{"formula": "In2LaMg2Ni", "sg": "Cmcm", "xc": "r2SCAN meta-GGA", "net spin moment [Bohr magnetons per atom]": 0.00}